Relaxed structures from a DFT study of interstitial H in ZnTe (F-43m)

They can include metastable forms and reference structures, such as a clean host or a free molecule. Learned potentials proposed many of the starting structures, and made any amorphous part.

A periodic cell (HTe108Zn108, charge -1), relaxed in HSE06:
217
Lattice="0 0 18.3418 0 18.3418 0 -18.3418 0 0" pbc="T T T"
Zn -6.126 -0.001 0
Zn -0.015 6.107 0.001
Zn -3.072 9.174 0.003
Zn -6.141 12.219 0.004
Zn -12.258 18.33 0.012
Zn -17.914 17.853 0.489
Te -10.717 1.531 1.524
Te -4.621 1.563 1.513
Te -13.763 4.599 1.527
Te -7.668 4.596 1.522
Te -1.562 4.585 1.515
Te -16.831 7.645 1.526
Te -10.712 7.644 1.526
Te -4.606 7.644 1.526
Te -13.764 10.691 1.525
Te -7.669 10.692 1.53
Te -1.563 10.705 1.538
Te -16.779 13.678 1.464
Te -4.622 13.724 1.54
Te -10.717 13.758 1.528
H -16.947 16.826 1.515
Te -13.798 16.816 1.525
Te -7.663 16.815 1.526
Te -1.769 16.813 1.528
Te -16.779 1.614 1.587
Zn -17.893 15.8 2.541
Zn -6.141 3.07 3.048
Zn -3.072 6.115 3.049
Zn -12.258 15.303 3.039
Zn -9.188 0.004 3.056
Zn -3.158 0.04 3.094
Zn -15.27 0.055 3.105
Zn -12.224 3.079 3.055
Zn -0.038 3.089 3.066
Zn -15.303 6.118 3.055
Zn -9.177 6.13 3.057
Zn -12.242 9.168 3.055
Zn -6.115 9.187 3.058
Zn -0.016 9.184 3.051
Zn -15.299 12.207 3.07
Zn -9.189 12.233 3.057
Zn -3.011 12.297 3.125
Zn -6.126 15.289 3.052
Te -1.426 13.868 4.473
Te -7.659 1.532 4.585
Te -1.555 1.534 4.586
Te -13.717 1.566 4.618
Te -16.83 4.599 4.597
Te -10.7 4.604 4.589
Te -4.606 4.591 4.583
Te -13.774 7.647 4.587
Te -1.547 7.647 4.581
Te -7.649 7.655 4.585
Te -16.846 10.706 4.598
Te -10.718 10.701 4.585
Te -4.587 10.716 4.579
Te -13.774 13.761 4.58
Te -7.658 13.756 4.586
Te -10.717 16.814 4.583
Te -4.622 16.801 4.617
Te -16.779 16.877 4.663
Zn -3.011 15.216 6.044
Zn -12.225 0.003 6.131
Zn -0.04 0.014 6.139
Zn -15.297 3.065 6.117
Zn -9.182 3.061 6.113
Zn -3.078 3.06 6.112
Zn -12.244 6.121 6.113
Zn -6.127 6.119 6.113
Zn -0.021 6.126 6.117
Zn -15.312 9.18 6.108
Zn -9.185 9.177 6.111
Zn -3.074 9.182 6.111
Zn -12.251 12.234 6.108
Zn -6.118 12.23 6.111
Zn -0.097 12.286 6.055
Zn -15.299 15.271 6.134
Zn -9.189 15.284 6.108
Zn -6.141 18.337 6.123
Te -4.606 1.53 7.644
Te -13.769 4.596 7.648
Te -7.655 4.59 7.644
Te -1.548 4.59 7.643
Te -16.83 7.648 7.645
Te -10.713 7.647 7.641
Te -4.6 7.646 7.641
Te -13.775 10.702 7.639
Te -7.655 10.702 7.639
Te -1.543 10.708 7.633
Te -16.846 13.743 7.635
Te -10.718 13.756 7.64
Te -4.587 13.762 7.626
Te -7.669 16.811 7.649
Te -1.563 16.803 7.637
Te -16.831 1.544 7.651
Te -10.7 1.536 7.656
Te -13.764 16.816 7.65
Zn -15.304 0.003 9.17
Zn -9.177 0.004 9.183
Zn -12.244 3.061 9.173
Zn -6.127 3.06 9.172
Zn -0.02 3.064 9.177
Zn -15.303 6.12 9.172
Zn -9.186 6.117 9.169
Zn -3.074 6.118 9.171
Zn -12.245 9.176 9.165
Zn -6.129 9.174 9.167
Zn -0.024 9.179 9.162
Zn -15.312 12.233 9.161
Zn -9.185 12.23 9.164
Zn -3.074 12.231 9.159
Zn -12.242 15.286 9.173
Zn -6.115 15.283 9.154
Zn -0.016 15.291 9.158
Zn -3.072 18.339 9.167
Te -13.774 1.534 10.699
Te -7.648 1.532 10.709
Te -1.546 1.529 10.699
Te -16.83 4.593 10.7
Te -10.712 4.588 10.7
Te -4.599 4.587 10.701
Te -13.768 7.644 10.697
Te -7.656 7.644 10.697
Te -1.543 7.643 10.698
Te -16.83 10.696 10.693
Te -10.713 10.7 10.694
Te -4.6 10.7 10.695
Te -13.774 13.754 10.694
Te -7.649 13.756 10.686
Te -1.547 13.76 10.694
Te -16.831 16.815 10.697
Te -10.712 16.815 10.697
Te -4.606 16.815 10.697
Zn -12.242 0.003 12.22
Zn -6.114 0.006 12.241
Zn -0.015 -0.002 12.235
Zn -15.311 3.057 12.231
Zn -9.184 3.059 12.229
Zn -3.073 3.057 12.236
Zn -12.245 6.113 12.228
Zn -6.128 6.114 12.227
Zn -0.024 6.108 12.233
Zn -15.303 9.169 12.221
Zn -9.186 9.172 12.224
Zn -3.074 9.17 12.224
Zn -12.244 12.228 12.221
Zn -6.127 12.228 12.222
Zn -0.021 12.224 12.215
Zn -15.303 15.286 12.223
Zn -9.177 15.285 12.211
Zn -3.072 15.292 12.226
Te -16.83 7.641 13.748
Te -13.769 10.693 13.746
Te -16.83 13.744 13.742
Te -10.7 13.752 13.737
Te -13.763 16.814 13.742
Te -7.668 16.819 13.745
Te -16.844 1.545 13.757
Te -10.717 1.533 13.754
Te -4.584 1.524 13.771
Te -13.775 4.587 13.754
Te -7.654 4.585 13.756
Te -1.542 4.578 13.763
Te -10.712 7.641 13.753
Te -4.599 7.641 13.754
Te -7.655 10.698 13.751
Te -1.548 10.699 13.751
Te -4.606 13.758 13.75
Te -1.562 16.826 13.756
Zn -15.298 0.018 15.257
Zn -9.189 0.005 15.285
Zn -0.092 3.001 15.34
Zn -12.251 3.056 15.286
Zn -6.117 3.058 15.283
Zn -15.311 6.111 15.284
Zn -9.184 6.112 15.282
Zn -3.073 6.106 15.284
Zn -12.244 9.169 15.28
Zn -6.127 9.169 15.281
Zn -0.02 9.164 15.277
Zn -15.297 12.224 15.276
Zn -9.182 12.228 15.28
Zn -3.078 12.229 15.281
Zn -12.224 15.286 15.262
Zn -6.141 15.293 15.271
Zn -0.038 15.275 15.252
Zn -3.008 0.069 15.351
Te -16.779 16.754 16.727
Te -13.775 1.528 16.813
Te -7.658 1.533 16.809
Te -16.844 4.584 16.796
Te -10.717 4.588 16.809
Te -4.584 4.571 16.817
Te -13.774 7.642 16.807
Te -7.648 7.633 16.809
Te -1.546 7.642 16.813
Te -16.831 10.691 16.797
Te -10.7 10.685 16.806
Te -4.606 10.698 16.811
Te -13.717 13.723 16.775
Te -7.659 13.756 16.809
Te -1.555 13.756 16.807
Te -10.717 16.817 16.81
Te -4.621 16.828 16.778
Te -1.421 1.417 16.924
Zn -3.008 2.99 18.272
Zn -15.298 3.085 18.324
Zn -9.189 3.056 18.336
Zn -12.242 6.121 18.338
Zn -6.114 6.1 18.336
Zn -15.303 9.172 18.338
Zn -9.177 9.159 18.337
Zn -12.225 12.211 18.338
Zn -0.04 12.202 18.327
Zn -15.271 15.236 18.286
Zn -3.158 15.247 18.301
Zn -9.188 15.285 18.338
